Simulation summary

HSE06 run on NbZrGe₂As₂ [P4mm, #99] finished: atomic volume = 17.7 Å3/atom
LDA run on Ru₂PtNi [Pmm2, #25] finished: theoretical band gap = 0.00 eV
PBEsol run on Ni₃Sn [P6₃/mmc, #194], +1.6% biaxial strain in the (10-10) plane, other dimensions held (remark: without LO-TO splitting) finished: ω_max(Γ) = 252 cm-1
PET-OMAD-S (machine-learned potential) run on In₃AlP₃Bi [R3m, #160] finished: G_Hill = 24.22 GPa, E_Hill = 63.64 GPa, elastic stiffness constant C11 = 91.53 GPa, elastic stiffness constant C12 = 39.26 GPa, elastic stiffness constant C13 = 36.12 GPa, elastic stiffness constant C33 = 106.8 GPa
MS-PBEl run on RhPt [P4/mmm, #123] finished: atomic volume = 14.3 Å3/atom
HSE06 run on GaSc₄InN₆ [P3m1, #156] finished: theoretical band gap = 1.50 eV
vdW-DF-cx run on VTaAl₆ [P4/mmm, #123] (remark: doubtful: it includes the strain energy of another functional's geometry) finished: E_f = -0.30 eV atom⁻¹
HSE06 run on Au₆LiAgZn₄ [I4/mmm, #139] finished: theoretical band gap = 0.00 eV
LDA run on AgB [P3̄m1, #164], on the lattice of PtB finished: electronic DOS in a window of about ±0.2 eV centered on the Fermi energy = 0.389 states/eV per atom, average vF = 6.798 10⁵ m/s
r2SCAN+D3(BJ) run on PtSSe [P-3m1] finished: E_f = -0.47 eV atom⁻¹
rVV10 run on InAl₃P₃N [P3m1, #156] (remark: without LO-TO splitting) finished: ω_max(Γ) = 670 cm-1
BEEF-vdW run on NaLi₃Cl₃Br [Pm3̄m, #221] finished: CBM effective mass = 0.44 mₑ
HSE06 run on TiAl₂ [Cmcm, #63] finished: theoretical band gap = 0.00 eV
PBEsol run on CoMoN₂ [P6₃/mmc, #194] finished: E_f = -0.13 eV atom⁻¹
PET-OMat-S (machine-learned potential) run on Mn₄Pd₄BiSb₃ [P4̄3m, #215] finished: longitudinal sound velocity vl (polycrystalline) = 3.978 km/s, polycrystalline transverse sound velocity = 1.909 km/s, ΘD (elastic) = 233.8 K
r2SCAN+rVV10+SOC run on ZrSn₂S₂Se₄ [C2/m, #12], at 0.5 GPa finished: theoretical Eg^dir = 0.787 eV